B2GP-PLYP-D3(BJ)//ωB97X-D3(BJ) gives the gas-phase dissociative ionization e⁻ + Ir(thd)(CO)2 → Ir(thd)(CO) + CO⁺ + 2 e⁻ (thd: 2,2,6,6-tetramethyl-3,5-heptanedionato) (remark: not checked against measurements) a thermochemical threshold energy at 0 K of 17.20 eV.
ωB97M-V//ωB97X-D3(BJ) predicts that the gas-phase dissociative electron attachment e⁻ + Mg(vinyl)2 → Mg(vinyl) + C2H3⁻ (remark: not checked against measurements) has a thermochemical threshold energy at 0 K of 2.45 eV.
r2SCAN-D4//ωB97X-D3(BJ) predicts that the gas-phase dissociative ionization e⁻ + GeMe2F → GeMeF⁺ + CH3 + 2 e⁻ (remark: not checked against measurements) has a thermochemical threshold energy at 0 K of 10.52 eV.
B2GP-PLYP-D3(BJ)//ωB97X-D3(BJ) predicts that dissociative attachment (e + Cr(PF$_{3}$) → PF$_{3}$⁻ + Cr, gas phase) (remark: not checked against measurements) has a thermochemical threshold energy at 0 K of 0.42 eV.
PBE0-D3(BJ)//ωB97X-D3(BJ) gives the gas-phase dissociative ionization e⁻ + TaOF → TaF + O⁺ + 2 e⁻ (remark: not checked against measurements) a thermochemical threshold energy at 0 K of 21.65 eV.
PBE0-D3(BJ)//ωB97X-D3(BJ) gives the gas-phase dissociative ionization e⁻ + InMeEt → InMe + C2H5⁺ + 2 e⁻ (remark: not checked against measurements) a thermochemical threshold energy at 0 K of 9.05 eV.
CCSD(T)//ωB97X-D3(BJ) predicts that the ZrCl⁻ + H dissociation channel of electron attachment to an isolated ZrHCl molecule (remark: not checked against measurements) has a thermochemical threshold energy at 0 K of 1.88 eV.
ωB97M-V//ωB97X-D3(BJ) gives the gas-phase dissociative ionization e⁻ + BMe3(AsH3) → BMe3⁺ + AsH3 + 2 e⁻ (remark: not checked against measurements) a thermochemical threshold energy at 0 K of 9.84 eV.